Formula & Space group & System & Method & Remark & Result \\
\hline
In₃S₄ & Cmmm & -3% axial strain along [010] at fixed cross-section & DFT (r2SCAN) & doubtful & strain energy 8.593 meV/atom \\
InGa₂ & I4/mmm & biaxially strained by +1% in the (001) plane & BEEF-vdW & doubtful: the k-mesh, or the interpolation on it, may be too coarse & strain energy 0.946 meV/atom; avg. in-plane stress (+ = tension) 0.467 GPa \\
In₅GaP₄Sb₂ & Pmm2 & biaxially strained by +0.8% in the (010) plane & DFT (r2SCAN) & - & strain energy 1.258 meV/atom; avg. in-plane stress (+ = tension) 0.952 GPa \\
MgLuPd₄In₂ & R-3m & ε_[0001] = +0.75%, uniaxial & PET-MAD-S 1.6 (machine-learned potential) & - & strain energy 0.422 meV/atom; σ (uniaxial, tension positive) 1.058 GPa \\
C7H5NO5 & P-1 & -0.8% biaxial strain in the (100) plane & PET-OMat-S+D3(BJ) (machine-learned potential) & - & strain energy 0.166 meV/atom; avg. in-plane stress (+ = tension) -0.272 GPa \\
AlGaNb₂O₈ & Cm & ε_[001] = -0.5%, uniaxial & DFT (r2SCAN) & - & strain energy 0.261 meV/atom; σ (uniaxial, tension positive) -1.212 GPa \\
CoPt₇ & I4/mmm & biaxially strained by -0.8% in the (001) plane & EAM (force field) & - & strain energy 1.516 meV/atom; avg. in-plane stress (+ = tension) -2.107 GPa \\
Ti₄AlN₃ & P6₃/mmc & +3.6% shear, axes [1-100] and [11-20] & GFN1-xTB (tight binding) & - & strain energy 3.964 meV/atom; τ 3.482 GPa \\
Ba₃Ti₂O₇ & Imm2 & ε_biax = -3% in the (010) plane, all other strains zero & DFT (r2SCAN) & - & strain energy 26.79 meV/atom; avg. in-plane stress (+ = tension) -10.89 GPa \\
SiO2 & Cc & +4.5% shear strain between [010] and [001] & PET-MAD-S 1.6 (machine-learned potential) & - & strain energy 2.702 meV/atom; τ 1.217 GPa \\
potassium hexafluoroaluminate & Fm-3m & biaxially strained by -2% in the (001) plane & DFT (PBEsol) & - & strain energy 5.392 meV/atom; avg. in-plane stress (+ = tension) -2.505 GPa \\
Sr₄Te₃ & R-3m & -2.4% axial strain along [1-100] at fixed cross-section & DFT (LDA) & - & strain energy 3.196 meV/atom; σ (uniaxial, tension positive) -1.131 GPa \\
TaMoRu₃Co₃ & P-4m2 & +1.5% shear, axes [100] and [001] & PET-OMat-S (machine-learned potential) & - & strain energy 1.533 meV/atom; τ 2.453 GPa \\
double perovskite Ca₂LaNbO₆ & - & ε_[001] = +0.5%, uniaxial & DFT (PBEsol) & - & strain energy 0.100 meV/atom; σ (uniaxial, tension positive) 0.594 GPa \\
lanthanum stannate pyrochlore & - & ε_[110] = -1.5%, uniaxial & PET-OMAD-S (machine-learned potential) & - & strain energy 1.944 meV/atom; σ (uniaxial, tension positive) -2.940 GPa \\
SrZrO3 & Pnma & +2.4% uniaxial strain along [100] & DFT (r2SCAN) & - & strain energy 5.303 meV/atom; σ (uniaxial, tension positive) 5.117 GPa \\
HfWO₅ & C2/m & +1% axial strain along [001] at fixed cross-section & PET-OMAD-S (machine-learned potential) & - & strain energy 1.426 meV/atom; σ (uniaxial, tension positive) 3.247 GPa \\
anatase TiO2 & I41/amd & -2% biaxial strain in the (001) plane & PET-OMat-S (machine-learned potential) & - & strain energy 7.917 meV/atom; avg. in-plane stress (+ = tension) -5.146 GPa \\
Sr2AuAsO6 & C2/m & -1.5% biaxial strain in the (010) plane & MACE-MPA-0 (machine-learned potential) & - & strain energy 3.433 meV/atom; avg. in-plane stress (+ = tension) -2.692 GPa \\
Y₅ScSb₆ & C2/m & biaxially strained by +0.75% in the (001) plane & PET-OMat-S (machine-learned potential) & - & strain energy 0.849 meV/atom; avg. in-plane stress (+ = tension) 0.618 GPa \\
SiCl₃ & R-3 & biaxially strained by -1.6% in the (0001) plane & r²SCAN+D3(BJ) & - & strain energy 1.663 meV/atom; avg. in-plane stress (+ = tension) -0.414 GPa \\
AgCu₂I₄ & P-42m & biaxially strained by +2% in the (110) plane & MACE-MPA-0 (machine-learned potential) & - & strain energy 2.729 meV/atom; avg. in-plane stress (+ = tension) 0.629 GPa \\
Cd₅Zn₂Se₂Te₅ & R3m & ε_[0001] = +2.4%, uniaxial & SevenNet-0 (machine-learned potential) & - & strain energy 2.589 meV/atom; σ (uniaxial, tension positive) 1.081 GPa \\
ordered Fe₂Si₁.₅Ge₁.₅ & C222 & +1.5% axial strain along [001] at fixed cross-section & CHGNet 0.3.0+D3(BJ) (machine-learned potential) & - & strain energy 2.004 meV/atom; σ (uniaxial, tension positive) 3.380 GPa \\